## KInAl2Te4 (I422)
a calculation of effective masses (r2SCAN on HSE06's structure, without spin-orbit coupling) results
energy separation between the CBM and the opposite-spin conduction band edge: 0.00 eV
splitting between the lowest and next conduction bands at the conduction band minimum: 0.41 eV
smallest separation ΔE_min to the next band for near-edge hole states: 0.00 eV
effective hole mass mh* along the direction of smallest mass: 1.28 m_e
maximum eigenvalue of the hole effective-mass tensor: 2.35 m_e
abs(Ev↑ − Ev↓): 0.00 eV

## InAlTe3 (Cc)
a calculation of effective masses (r2SCAN on HSE06's structure, without spin-orbit coupling) results
energy separation between the CBM and the opposite-spin conduction band edge: 0.00 eV
splitting between the lowest and next conduction bands at the conduction band minimum: 0.55 eV
smallest separation ΔE_min to the next band for near-edge hole states: 0.14 eV
effective hole mass mh* along the direction of smallest mass: 0.46 m_e
maximum eigenvalue of the hole effective-mass tensor: 8.54 m_e
abs(Ev↑ − Ev↓): 0.00 eV